{"formula": "InGaZnO4 in a low-density amorphous state at 5.24 g/cm³", "case": "H atom (of a hydroxyl; nearest O at 0.973 and 2.39 Å; its O has In at 2.11 Å (which has 5 O), Zn at 2.17 Å (4 O), Zn at 2.19 Å (4 O)) at interstitial H (charge +1; as a hydroxyl; nearest metals In at 2.6 Å, Zn at 2.7 Å, Zn at 2.7 Å, Zn at 2.7 Å and Ga at 3.3 Å)", "xc": "LAK on r2SCAN geometries", "remark": "such values missed their lab check, which had only other elements; a learned potential made the glass", "²H quadrupolar coupling constant (C_Q) [MHz]": 0.280, "quadrupolar asymmetry parameter ηQ": 0.03}